Calculated properties

BaNbF6 in R-3m by r2SCAN + SOC => spin magnetisation 0.06 T
C16H18Se2 in P-1, triclinic by r2SCAN+rVV10 => formation energy -0.05 eV/atom
CsMo3O9 in C2/m, monoclinic by r2SCAN+U => field gradient Vzz (Cs) 4.84 ×10²¹ V/m², field gradient's asymmetry (Cs) 0.35, quadrupole coupling size (Cs) 0.401 MHz, highest NQR line (Cs) 0.085 MHz
Mn5SnO8 in P1, triclinic by r2SCAN+U => magnetic moment 0.00 μB/atom
Na3Bi2PuTe6 in C2/m, monoclinic by r2SCAN+rVV10 => energy above hull 3 meV/atom, cohesive energy 3.15 eV/atom, density 6.39 g/cm³, formation energy with spin-orbit coupling -0.827 eV/atom
Sr2Ir2Zn3 in C2/m, monoclinic by DFT (r2SCAN) => electrons per atom (filled shells, Ir 5d) 8.7, band centre from the Fermi level (filled shells, Ir 5d) -2.16 eV, electrons per atom (filled shells, Zn 3d) 10, band centre from the Fermi level (filled shells, Zn 3d) -7.23 eV
RbVO2(HPO4) in Pbca by hybrid DFT (HSE06) => calculated least direct gap 3.85 eV, calculated band gap with spin-orbit coupling 3.85 eV
WMoNi2P4 in P-6m2 by DFT (r2SCAN) (remark: metallic, and in good metals electrons carry most of the heat) => bulk over shear modulus 1.69, longitudinal sound speed 6.70 km/s, transverse sound speed 3.85 km/s, mean sound speed 4.28 km/s, Debye temperature 536 K, minimum lattice thermal conductivity 1.4 W/(m K)
NaEuGa4 in P-6m2 by DFT (r2SCAN) => magnetic moment 0.00 μB/atom
Tl4Se2S in Cmcm by r2SCAN+rVV10 => interband ε2 (3 eV) 8.2, interband ε2 (5 eV) 8.7
Fr2ReI6 in Fm-3m, cubic by hybrid DFT (HSE06) => calculated band gap 2.11 eV
Ag2NbV2S6 in P-1 by DFT (r2SCAN) => volume 19.8 Å³/atom
Lu2MgCrO6 in P-1, triclinic by r2SCAN+U => magnetic moment 0.00 μB/atom
Tl3Bi3NpSe8 in R-3m, rhombohedral by hybrid DFT (HSE06) => calculated least direct gap 0.92 eV
lanthanum oxyselenide (La2O2Se) in P63/mmc, hexagonal by hybrid DFT (HSE06) => calculated band gap 3.20 eV
DyMgPd in P-62m, hexagonal by DFT (r2SCAN) => elastic constant (C11) 96.9 GPa, elastic constant (C12) 66.6 GPa, elastic constant (C13) 68.6 GPa, elastic constant (C33) 93.9 GPa, elastic constant (C44) 24.0 GPa
lanthanum polyphosphate (LaP3O9) in Cc, monoclinic by DFT (r2SCAN) => energy above hull 28 meV/atom, cohesive energy 5.75 eV/atom, density 2.97 g/cm³ [experiment: LaP3O9 (amorphous): density = 3.26 g/cm³ (melt-quenched glass)]
Sr4MnSn3O12 in Im-3m by r2SCAN+U => energy above hull 48 meV/atom, density 6.20 g/cm³, formation energy with spin-orbit coupling -2.514 eV/atom
Ba6Rh5O15 in R32 by DFT (r2SCAN) => formation energy -1.98 eV/atom
Li2Mn(CO3)(SO4) in P21/m by r2SCAN+U => energy above hull 79 meV/atom, density 2.65 g/cm³
EuTa2O6 in P4/mmm, tetragonal by DFT (r2SCAN) => nearest neighbours (Ta–O) 1.91 Å, nearest neighbours (Eu–O) 2.69 Å
NbTe3 in P21/m by hybrid DFT (HSE06) => calculated band gap with spin-orbit coupling 0.00 eV
CaPt(PO4)2 in P-3 by DFT (r2SCAN) => distance to the next valence band 0.11 eV
YMg2Au in F-43m, cubic, Mössbauer signal from 197Au nuclei by DFT (r2SCAN) => quadrupole splitting (Au) 0.00 mm/s
Tl2MgMnBr6 in P21/c, monoclinic by r2SCAN+U+rVV10 => field gradient Vzz (Mn) -0.39 ×10²¹ V/m², field gradient's asymmetry (Mn) 0.61, quadrupole coupling size (Mn) 3.15 MHz, highest NQR line (Mn) 0.888 MHz
Tl2Sn(PO4)2 in P-3, trigonal by DFT (r2SCAN) => energy above hull 0.0 meV/atom, cohesive energy 4.85 eV/atom, density 5.71 g/cm³, formation energy with spin-orbit coupling -1.980 eV/atom
FeCo4Ni8 in C2/m, monoclinic by DFT (r2SCAN) => bulk modulus 215 GPa
TiNi2B4 in Immm, orthorhombic by DFT (r2SCAN) => states at the Fermi level per eV per atom of its element (Ti 3d) 0.44, states at the Fermi level per eV per atom of its element (Ni 3d) 0.71, states at the Fermi level per eV per atom of its element (B 2p) 0.17
CaMo2O2(PO4)2 in C2/c by r2SCAN+U => electron density of states mass 5.3 m_e, effective density of conduction states at 300 K 3e+20 per cm³, distance to the next conduction band of its spin 0.08 eV, hole mass 0.71 m_e, hole density of states mass 3.9 m_e, effective density of valence states at 300 K 1.9e+20 per cm³
La2AuGe in P21/m by DFT (r2SCAN) => volume 27.9 Å³/atom
YMg3Rh8 in R3m, rhombohedral by DFT (r2SCAN) => formation energy -0.41 eV/atom
antiperovskite Ti3TlN by DFT (r2SCAN) => magnetic moment 0.00 μB/atom